First-principles data

DFT-PBEsol gives monoclinic InGaSe2 (space group C2/c) (at the lattice parameters of InGaS2) a mean NN distance of 2.561 angstrom and a ⟨d⟩ from the Se site to its 2 NNs of 2.418 angstrom.